DFT results

- FeScIrO6 in P-31c: r2SCAN+U average phonon frequency of the Fe atoms 195 cm^-1, average phonon frequency of the Sc atoms 264 cm^-1, average phonon frequency of the Ir atoms 196 cm^-1, average phonon frequency of the O atoms 449 cm^-1